DFT results

We ran r2SCAN+D4 on a 2D sheet of Ga₂SeS in P2/m (2 layers) and found that its electron affinity χ is 3.72 eV.

When CaMgCu₄Si₂Se₆Te₂ in Cm is calculated with PBEsol+D3(BJ) (remark: doubtful: it includes the strain energy of another functional's geometry), the mixing enthalpy with respect to Cm MgCu₂SiSe₃Te and Cm CaCu₂SiSe₃Te is 9.676 meV/atom.